Calculated properties

## Ti6Sn2O in I4/mmm, no. 139, (101) surface plane
r2SCAN results
work function: 4.27 eV

## antifluorite dirhodium phosphide, (100) surface plane
PBEsol results
work function: 4.99 eV